DFT results

According to rev-vdW-DF2, surface-bound Ru(c-CCHCHCHCHCH) on Ru (0001) has a minimum Ru-Ru bond length between adsorbate and surface of 2.34 Å, a shortest C-Ru distance (adsorbate C, surface Ru) of 2.20 Å, an adsorbate Ru–C bond length of 2.00 Å and a r$_{max}$(C–C), adsorbate-internal bonds of 1.47 Å.